Computed values

gaseous Mo(CO)4(OH2), name: aquatetracarbonylmolybdenum by ωB97M-V//ωB97X-D3(BJ) -> Mo 4d contribution to the orbital from which the electron is removed in vertical ionisation 63 %, O 2p contribution to the orbital from which the electron is removed in vertical ionisation 21 %, C 2p contribution to the orbital from which the electron is removed in vertical ionisation 12 %, RMS radius of the orbital vacated by vertical ionization 1.7 Å
gaseous MoCl5(OMe2), name: pentachloro(dimethyl ether)molybdenum by ωB97M-V//ωB97X-D3(BJ) -> Mo 4d contribution to the orbital from which the electron is removed in vertical ionisation 59 %, Cl 3p contribution to the orbital from which the electron is removed in vertical ionisation 37 %, RMS radius of the orbital vacated by vertical ionization 1.7 Å